* aqueous [Mo(OH)5(H2O)]⁻ ion, distorted octahedral, triplet: ωB97M-V/SMD//B3LYP-D4 with no outer waters min. Mo–O(hydroxo) Wiberg bond order (WBO) 0.52, highest Wiberg bond index (WBI) between Mo and a hydroxide ligand 0.80, Wiberg bond index between molybdenum and the aqua ligand 0.21